OH adsorbate on a bare m-HfO₂(001) slab, intact molecule, surface coverage 0.95 nm^-2 by ωB97M-V//r²SCAN+rVV10 (remark: not checked against measurements; the surface is metastable, as it has a lower form; a bond of the surface opens) => E_slab+ads − E_slab − E_ads,free -2.56 eV
α-cristobalite SiO₂(101) surface with 4.9 single silanol groups per nm², C atom (in C7H11HfN; bonded to 3 H and N; one of 2 alike) of the adsorbed product of the step O-Hf(C5H5)(NMe2)2* + H → O-Hf(C5H5)(NMe2)* + HNMe2 (earlier: HfCp(NMe2)3 binds at O-H and loses NMe2 as HNMe2), adsorbed at an areal density of 0.61/nm² by PBEsol ΔSCF on r²SCAN+rVV10 geometries (remark: not checked against measurements; the product may have lower forms) => C 1s binding energy shift vs. C bound to 3 H and N in HfCp(NMe2)3 vapor -0.32 eV
reduced-density amorphous InGaZnO₄ (ρ = 5.53 g cm⁻³), O atom (neighbours Ga at 1.83 Å (which has 4 O), Ga at 1.88 Å (4 O), Zn at 2.07 Å (5 O); 3.77 Å from the defect) at an O vacancy (charge 0; the missing O was bonded to 1 In, 2 Ga and 1 Zn; nearest metals Zn at 1.5 Å, Ga at 1.7 Å, Ga at 2.3 Å, In at 2.4 Å and Ga at 3.7 Å), broadening of 1 eV, energy axis shifted so the ZnO peak matches experiment by r²SCAN with half a core hole (remark: such values missed their lab check; a learned potential made the glass) => oxygen K-edge photoabsorption onset (defined by σ reaching 0.25 Mb) 532.31 eV, O K-edge XAS intensity-weighted average energy (IWAE, 528–548 eV) 538.73 eV, 1st peak energy in O K-XANES (of 2 peaks) 535.3 eV, O K-edge NEXAFS peak energy (2nd peak out of 2) 540.0 eV
CH₃CNHCH₂/Ru(0001) by rev-vdW-DF2 (remark: this method missed its lab check) => E_f [CH₄(g)/NH₃(g)/H₂(g) reference] 2.12 eV